First-principles data

* a single Ge adatom on monolayer 1T-PtSe2: transition-state theory on HSE06//r²SCAN+rVV10 with r²SCAN+rVV10's prefactor (remark: the same calculation in r2SCAN+rVV10 missed its lab check on barriers) per-path rate constant for hopping in the lowest-barrier direction at 25 °C 0.0095 s⁻¹, per-path rate constant for hopping in the lowest-barrier direction at 100 °C 8.8 s⁻¹, per-path rate constant for hopping in the lowest-barrier direction at 250 °C 21000 s⁻¹, per-path rate constant for hopping in the lowest-barrier direction at 400 °C 1.6e+06 s⁻¹
* a single Ir adatom on monolayer MoTe2: transition-state theory on HSE06//r²SCAN+rVV10 (remark: the same calculation in r2SCAN+rVV10 missed its lab check on barriers; the prefactor is assumed, and may be tenfold off) per-path rate constant for hopping in the lowest-barrier direction at 25 °C 3.2e-07 s⁻¹, per-path rate constant for hopping in the lowest-barrier direction at 100 °C 0.0030 s⁻¹, per-path rate constant for hopping in the lowest-barrier direction at 250 °C 110 s⁻¹, per-path rate constant for hopping in the lowest-barrier direction at 400 °C 40000 s⁻¹
* a single Zn adatom on Rh(111): transition-state theory on RPBE with PBEsol's prefactor (remark: the same calculation in r2SCAN+rVV10 missed its lab check on barriers) per-path rate constant for hopping in the lowest-barrier direction at 25 °C 7.3e+10 s⁻¹
* a single Na adatom on monolayer 1T-PtS2: transition-state theory on r²SCAN+rVV10 (remark: this method missed its lab check on barriers; may depend on the cell and k-mesh; only a scale, as the barrier is under 3 kT) per-path rate constant for hopping in the lowest-barrier direction at 250 °C 2.5e+11 s⁻¹, per-path rate constant for hopping in the lowest-barrier direction at 400 °C 4.1e+11 s⁻¹
* C_1 on Ir(110): transition-state theory on r²SCAN+rVV10 with PBEsol's prefactor (remark: this method missed its lab check on barriers; the program warned about an electronic state; the slab's magnetism may be an artefact) per-path rate constant for hopping in the lowest-barrier direction at 25 °C 0.016 s⁻¹, per-path rate constant for hopping in the lowest-barrier direction at 100 °C 15 s⁻¹, per-path rate constant for hopping in the lowest-barrier direction at 250 °C 40000 s⁻¹, per-path rate constant for hopping in the lowest-barrier direction at 400 °C 3.2e+06 s⁻¹
* lone As ad-atom directly on GaAs(110), with no layer in between: transition-state theory on rev-vdW-DF2 with r²SCAN+rVV10's prefactor (remark: the same calculation in r2SCAN+rVV10 missed its lab check on barriers; a lower route may have been missed) per-path rate constant for hopping in the lowest-barrier direction at 25 °C 0.0010 s⁻¹, per-path rate constant for hopping in the lowest-barrier direction at 100 °C 1.5 s⁻¹, per-path rate constant for hopping in the lowest-barrier direction at 250 °C 5800 s⁻¹, per-path rate constant for hopping in the lowest-barrier direction at 400 °C 580000 s⁻¹
* lone Cl ad-atom directly on NiAl(110), with no layer in between: transition-state theory on rev-vdW-DF2 with r²SCAN+rVV10's prefactor (remark: the same calculation in r2SCAN+rVV10 missed its lab check on barriers; only a scale, as the barrier is under 3 kT) per-path rate constant for hopping in the lowest-barrier direction at 25 °C 1.4e+12 s⁻¹, per-path rate constant for hopping in the lowest-barrier direction at 100 °C 1.5e+12 s⁻¹, per-path rate constant for hopping in the lowest-barrier direction at 250 °C 1.8e+12 s⁻¹, per-path rate constant for hopping in the lowest-barrier direction at 400 °C 1.9e+12 s⁻¹
* Nb_1 on Cu(110): transition-state theory on RPBE with r²SCAN+rVV10's prefactor (remark: the same calculation in r2SCAN+rVV10 missed its lab check on barriers; the adatom is metastable, as it's lower once it enters or rearranges the surface; functionals disagree on its spin; only a scale, as the barrier is under 3 kT) per-path rate constant for hopping in the lowest-barrier direction at 400 °C 1.5e+11 s⁻¹
* a single Ir adatom on Ag(111) under 1.5% of biaxial compression: transition-state theory on r²SCAN+rVV10 (remark: not checked against measurements; functionals disagree on its spin; only a scale, as the barrier is under 3 kT) per-path rate constant for hopping in the lowest-barrier direction at 25 °C 5.2e+11 s⁻¹, per-path rate constant for hopping in the lowest-barrier direction at 100 °C 6.5e+11 s⁻¹, per-path rate constant for hopping in the lowest-barrier direction at 250 °C 8.5e+11 s⁻¹, per-path rate constant for hopping in the lowest-barrier direction at 400 °C 9.7e+11 s⁻¹